First-principles data

Cs2ScZr5N8 (space group P-3m1)
functional: r2SCAN+rVV10
bulk modulus B$_0$: 153 GPa

Lu4AuTa11O36 (space group P-1)
functional: r²SCAN
average volume per atom: 12.1 A^3/atom

Ti$_3$Mo$_2$N$_6$ (space group #166)
functional: r²SCAN
magnetization M: 0.00 μB per atom

Pb$_2$Mn$_3$O$_8$ (space group #12)
functional: r2SCAN+U
modulus of rigidity: 35 GPa
tensile modulus: 88 GPa